MACE-MPA-0+D3(BJ) (machine-learned potential) run on Cs4ZnP2 (R-3m) finished: volume per atom = 41 Å³/atom